[RPBE] Ti diffusion along the coincidence interface of Rh(111) with Ti-terminated TiN(111), near-coincidence 16:13 cell, rotated through 13.9°, TiN layer under -0.4% and -0.4% in-plane strain (remark: the same calculation in r2SCAN missed its lab check; an idealized interface; metastable, as the host can rebuild around the defect): activation enthalpy of diffusion in the [-101] direction, including any defect formation enthalpy = 3.07 eV, activation enthalpy of diffusion in the [1-21] direction, including any defect formation enthalpy = 3.07 eV, change in diffusion activation energy from bulk to boundary (direction of lowest activation energy) = -0.39 eV, activation energy in the easiest direction minus the bulk value, plus the segregation energy = -0.26 eV
[RPBE] Ca diffusion along the Σ5 (210)[001] symmetric tilt grain boundary in fcc Rh (remark: the same calculation in r2SCAN missed its lab check): activation enthalpy of diffusion in the [001] direction, including any defect formation enthalpy = 2.64 eV, activation enthalpy of diffusion in the [1-20] direction, including any defect formation enthalpy = 3.01 eV
[r2SCAN] boundary diffusion of F along the commensurate (coincidence) Ir(111)/3C-SiC(111) interface, Si termination, near-coincidence 4:3 cell, rotated through 30°, SiC layer under 1.9% and 1.9% in-plane strain (remark: this method missed its lab check; an idealized interface): activation enthalpy of diffusion in the [-101] direction, including any defect formation enthalpy = 2.30 eV, activation enthalpy of diffusion in the [1-21] direction, including any defect formation enthalpy = 2.30 eV, change in diffusion activation energy from bulk to boundary (direction of lowest activation energy) = -0.63 eV, activation energy in the easiest direction minus the bulk value, plus the segregation energy = -3.25 eV
[RPBE] H diffusion along the (10-12)[1-210] symmetric tilt grain boundary in hcp Ru (remark: the same calculation in r2SCAN missed its lab check): activation enthalpy of diffusion in the [1-210] direction, including any defect formation enthalpy = 0.27 eV, activation enthalpy of diffusion in the [10-1-1] direction, including any defect formation enthalpy = 0.71 eV, change in diffusion activation energy from bulk to boundary (direction of lowest activation energy) = -0.22 eV, activation energy in the easiest direction minus the bulk value, plus the segregation energy = -0.30 eV
[r2SCAN] grain boundary diffusion of Mg along the Σ3(112)[1-10] symmetric tilt boundary of fcc Cu (remark: this method missed its lab check): activation enthalpy of diffusion in the [1-10] direction, including any defect formation enthalpy = 1.14 eV, activation enthalpy of diffusion in the [11-1] direction, including any defect formation enthalpy = 1.64 eV, change in diffusion activation energy from bulk to boundary (direction of lowest activation energy) = -0.65 eV, activation energy in the easiest direction minus the bulk value, plus the segregation energy = -0.98 eV
[r2SCAN] boundary diffusion of Ru along the commensurate (coincidence) Rh(111)/3C-SiC(111) interface, Si termination, near-coincidence 4:3 cell, rotated through 30°, SiC layer under 0.7% and 0.7% in-plane strain (remark: this method missed its lab check; an idealized interface): activation enthalpy of diffusion in the [-101] direction, including any defect formation enthalpy = 3.48 eV, activation enthalpy of diffusion in the [1-21] direction, including any defect formation enthalpy = 3.48 eV
[RPBE] C diffusion along the coincidence interface of Cu(111) with N-terminated wurtzite AlN(000-1), matched at 13:9 surface cells, rotated by 13.9°, AlN strained by -2.2% and -2.2% (remark: the same calculation in r2SCAN missed its lab check; an idealized interface; the cell's two interfaces act on each other across the thin layer): activation enthalpy of diffusion in the [-101] direction, including any defect formation enthalpy = 0.61 eV, activation enthalpy of diffusion in the [1-21] direction, including any defect formation enthalpy = 0.61 eV, change in diffusion activation energy from bulk to boundary (direction of lowest activation energy) = -0.45 eV, activation energy in the easiest direction minus the bulk value, plus the segregation energy = -1.01 eV
[RPBE] H diffusion along the Σ3 (110) twist grain boundary in bcc Mo (remark: the same calculation in r2SCAN missed its lab check): activation enthalpy of diffusion in the [1-12] direction, including any defect formation enthalpy = 0.41 eV, activation enthalpy of diffusion in the [1-1-1] direction, including any defect formation enthalpy = 0.42 eV, change in diffusion activation energy from bulk to boundary (direction of lowest activation energy) = 0.25 eV, activation energy in the easiest direction minus the bulk value, plus the segregation energy = -0.27 eV
[PBEsol] Si diffusion along the coincident-site Rh(111)/Al₂O₃(0001) heterointerface (Al-terminated α-Al₂O₃), near-coincidence 3:1 cell, rotated through 30°, Al₂O₃ layer under -2.2% and -2.2% in-plane strain (remark: the same calculation in r2SCAN missed its lab check; an idealized interface; the cell's two interfaces act on each other across the thin layer): activation enthalpy of diffusion in the [-101] direction, including any defect formation enthalpy = 2.34 eV, activation enthalpy of diffusion in the [1-21] direction, including any defect formation enthalpy = 2.34 eV, change in diffusion activation energy from bulk to boundary (direction of lowest activation energy) = -0.90 eV, activation energy in the easiest direction minus the bulk value, plus the segregation energy = -1.30 eV
[RPBE] B diffusion along the coincidence interface between Cu (111) and the N-terminated (0001) face of WC-type TaN, near-coincidence 4:3 cell, rotated through 30°, TaN layer under -0.6% and -0.6% in-plane strain (remark: the same calculation in r2SCAN missed its lab check; an idealized interface): activation enthalpy of diffusion in the [-101] direction, including any defect formation enthalpy = 0.82 eV, activation enthalpy of diffusion in the [1-21] direction, including any defect formation enthalpy = 0.82 eV, change in diffusion activation energy from bulk to boundary (direction of lowest activation energy) = -0.06 eV, activation energy in the easiest direction minus the bulk value, plus the segregation energy = -1.14 eV
[r2SCAN] Si self-diffusion along the Σ3 (112)[1-10] symmetric tilt grain boundary in diamond-cubic Si, charge 0 (remark: not checked against measurements): activation enthalpy of diffusion in the [1-10] direction, including any defect formation enthalpy = 2.85 eV, activation enthalpy of diffusion in the [11-1] direction, including any defect formation enthalpy = 3.99 eV
[r2SCAN] S diffusion along the coincidence interface of Cu(111) with Si-terminated 3C-SiC(111), matched at 13:9 surface cells, rotated by 13.9°, SiC strained by -1.4% and -1.4% (remark: this method missed its lab check; an idealized interface): activation enthalpy of diffusion in the [-101] direction, including any defect formation enthalpy = 2.14 eV, activation enthalpy of diffusion in the [1-21] direction, including any defect formation enthalpy = 2.14 eV
[RPBE] F diffusion along the Σ11 (332)[1-10] symmetric tilt grain boundary in bcc W (remark: the same calculation in r2SCAN missed its lab check): activation enthalpy of diffusion in the [1-10] direction, including any defect formation enthalpy = 2.39 eV, activation enthalpy of diffusion in the [11-3] direction, including any defect formation enthalpy = 0.93 eV, change in diffusion activation energy from bulk to boundary (direction of lowest activation energy) = -0.21 eV, activation energy in the easiest direction minus the bulk value, plus the segregation energy = -2.92 eV
[RPBE] Sn diffusion in bulk fcc Ir (remark: the same calculation in r2SCAN missed its lab check): overall diffusion activation energy (migration plus any defect formation) = 3.62 eV
[RPBE] Ti diffusion along the coincidence interface of Ru(0001) with Al-terminated α-Al2O3(0001), near-coincidence 3:1 cell, rotated through 30°, Al₂O₃ layer under -1.6% and -1.6% in-plane strain (remark: the same calculation in r2SCAN missed its lab check; an idealized interface; the cell's two interfaces act on each other across the thin layer): activation enthalpy of diffusion in the [2-1-10] direction, including any defect formation enthalpy = 2.88 eV, activation enthalpy of diffusion in the [01-10] direction, including any defect formation enthalpy = 2.88 eV, change in diffusion activation energy from bulk to boundary (direction of lowest activation energy) = -1.85 eV, activation energy in the easiest direction minus the bulk value, plus the segregation energy = -3.12 eV
[RPBE] B diffusion along the coherent interface of Rh(111) with Ru(0001), near-coincidence match 1:1, rotated through 0°, Ru layer strained in plane by -0.6% and -0.6% (remark: the same calculation in r2SCAN missed its lab check; an idealized interface): activation enthalpy of diffusion in the [-101] direction, including any defect formation enthalpy = 1.95 eV, activation enthalpy of diffusion in the [1-21] direction, including any defect formation enthalpy = 1.95 eV, change in diffusion activation energy from bulk to boundary (direction of lowest activation energy) = -0.09 eV, activation energy in the easiest direction minus the bulk value, plus the segregation energy = -0.18 eV